DFT results

At the r2SCAN level, a (10-10)-oriented surface of AuCa3Ge2Sn3 (P-62m, #189) (d_slab = 19.6 Å) shows a surface energy of 0.54 J/m².

At the HSE06 level, the (001) surface of VAu8 (I4/mmm) (4.0 Å film) (remark: not the ground state; doubtful: it includes the strain energy of another functional's geometry) shows a surface energy of 1.05 J/m².

At the HSE06 level, a (11-20)-oriented surface of F6GaNiTl (P312, #149) (d_slab = 5.2 Å) shows a surface energy of 0.38 J/m².

At the LDA level, a (100)-oriented surface of NTiZr2 (Immm, #71) (d_slab = 8.2 Å) (remark: doubtful: it includes the strain energy of another functional's geometry) shows a surface energy of 2.53 J/m².

According to PBEsol, a (100)-oriented surface of CoFeHfSi2 (I-4m2, #119) (d_slab = 5.6 Å) has a surface energy of 2.91 J/m².

At the LDA level, a (010)-oriented surface of As5PSc6 (C2/m, #12) (d_slab = 17.1 Å) (remark: doubtful: it includes the strain energy of another functional's geometry) shows a surface energy of 1.61 J/m².

According to r²SCAN+SOC, a (100)-oriented surface of Cu2La3Zn7 (C2/m, #12) (d_slab = 8.8 Å) (remark: doubtful: it includes the strain energy of another functional's geometry) has a surface energy of 0.98 J/m².

According to LDA, the (11-20) surface of WC-type ZrSe (P-6m2) (10.6 Å film) (remark: doubtful: it includes the strain energy of another functional's geometry) has a surface energy of 1.73 J/m².

At the HSE06 level, the (10-10) surface of Ca6PdBi2 (P-62m) (7.2 Å film) (remark: doubtful: it includes the strain energy of another functional's geometry) shows a surface energy of 0.54 J/m².

According to LDA, a (11-20)-oriented surface of AsInSeZn (R3m, #160) (d_slab = 12.5 Å) (remark: doubtful: it includes the strain energy of another functional's geometry) has a surface energy of 0.58 J/m².

At the PBEsol level, a (11-20)-oriented surface of CSc5 (R-3m, #166) (d_slab = 6.5 Å) shows a surface energy of 1.54 J/m².

At the optB88-vdW level, a (110)-oriented surface of ordered RuGe0.5Sn0.5 (P4/mmm, #123) (d_slab = 8.7 Å) shows a surface energy of 1.14 J/m².

At the HSE06 level, a (100)-oriented surface of FeNi2Rh (I4/mmm, #139) (d_slab = 7.1 Å) (remark: doubtful: it includes the strain energy of another functional's geometry) shows a surface energy of 2.14 J/m².

According to SOGGA, a (100)-oriented surface of Na2PS4Tl (I-42m, #121) (d_slab = 14.1 Å) (remark: doubtful: it includes the strain energy of another functional's geometry) has a surface energy of 0.25 J/m².

At the LDA level, the (0001) surface of Ni3Cu2Al (P-3m1) (12.3 Å film) (remark: doubtful: it includes the strain energy of another functional's geometry) shows a surface energy of 2.44 J/m².

According to r2SCAN, a (010)-oriented surface of ordered Hf0.25Ti1.75N (Imm2, #44) (d_slab = 10.4 Å) has a surface energy of 2.48 J/m².

According to HSE06, a (010)-oriented surface of CoMoNi2Si5 (Imm2, #44) (d_slab = 3.8 Å) (remark: doubtful: it includes the strain energy of another functional's geometry) has a surface energy of 1.78 J/m².

According to r2SCAN, the (110) surface of TaRh4Al5 (P4/mmm) (4.2 Å film) has a surface energy of 2.08 J/m².

According to r2SCAN, the (11-20) surface of Ta2RuNiSi2 (R3m) (4.1 Å film) has a surface energy of 2.46 J/m².

According to LDA, a (001)-oriented surface of Au3Hf2 (P4/nmm, #129) (d_slab = 14.9 Å) (remark: doubtful: it includes the strain energy of another functional's geometry) has a surface energy of 2.98 J/m².

At the PBEsol level, the (010) surface of Ca2MgWO6 (P21/c) (5.6 Å film) shows a surface energy of 1.22 J/m².

According to BEEF-vdW, a (100)-oriented surface of TaW5 (C2/m, #12) (d_slab = 19.0 Å) (remark: doubtful: it includes the strain energy of another functional's geometry) has a surface energy of 4.20 J/m².

At the r²SCAN+rVV10 level, a (100)-oriented surface of FeNiPt2 (I-4m2, #119) (d_slab = 9.3 Å) shows a surface energy of 2.59 J/m².

According to r²SCAN+rVV10, a (110)-oriented surface of CuMgNiY (F-43m, #216) (d_slab = 4.6 Å) has a surface energy of 1.18 J/m².

According to LDA, a (11-20)-oriented surface of BeMgTe3Zn (P3m1, #156) (d_slab = 10.6 Å) (remark: doubtful: it includes the strain energy of another functional's geometry) has a surface energy of 0.39 J/m².

According to HSE06, a (110)-oriented surface of AlAu6Pd2 (C2/m, #12) (d_slab = 11.6 Å) (remark: doubtful: it includes the strain energy of another functional's geometry) has a surface energy of 1.16 J/m².

According to HSEsol, a (001)-oriented surface of B1 neodymium phosphide (d_slab = 5.8 Å) (remark: doubtful: it includes the strain energy of another functional's geometry) has a surface energy of 0.66 J/m².

At the PET-OMat-S (machine-learned potential) level, the (101) surface of Ti3Pd2 (P4/mmm) (8.4 Å film) shows a surface energy of 1.84 J/m².

According to r²SCAN+SOC, a (001)-oriented surface of La4ScY4 (I4/mmm, #139) (d_slab = 7.6 Å) (remark: doubtful: it includes the strain energy of another functional's geometry) has a surface energy of 0.89 J/m².

At the r2SCAN level, a (101)-oriented surface of InRu4Sc5 (P4/mmm, #123) (d_slab = 9.4 Å) shows a surface energy of 2.09 J/m².

According to r2SCAN, a (100)-oriented surface of ordered GaAs0.8Sb0.2 (I-4, #82) (d_slab = 18.2 Å) has a surface energy of 1.00 J/m².

At the r²SCAN+D3(BJ)-ATM+SOC level, a (010)-oriented surface of Cu2GeHgSSe3 (Cm, #8) (d_slab = 4.0 Å) (remark: doubtful: it includes the strain energy of another functional's geometry) shows a surface energy of 0.51 J/m².